Calculated properties

Calculations on Cr solute atom at an Mo lattice site, coherent TB on (112), in Mo (molybdenum) (space group Im-3m) with r2SCAN meta-GGA yield a magnetic moment of Cr (on the site nearest the fault plane) of 2.19 μB.
With r2SCAN meta-GGA, we obtain for Cr on Al's site at the antiphase boundary on (112) in NiAl (space group Pm-3m) (with a shift of 1/2[11-1]) (remark: this method probably overstates the magnetism) a magnetic moment of Cr (on the site nearest the fault plane) of 3.11 μB and a magnetic moment of Cr (far from the fault) of 3.04 μB.
With r2SCAN meta-GGA, we obtain for Cr in an interstitial site at the intrinsic (111) stacking fault in Si (silicon) (space group Fd-3m) (charge state +1) a magnetic moment of Cr (on the lowest site in the fault) of 3.74 μB and a magnetic moment of Cr (far from the fault) of 3.51 μB.
Calculations on Cr on Al's site at the top of the slip by 1/6[11-2] on (111) in Al (space group Fm-3m) with r2SCAN meta-GGA yield a magnetic moment of Cr (on the site nearest the fault plane) of 3.06 μB and a magnetic moment of Cr (far from the fault) of 2.94 μB.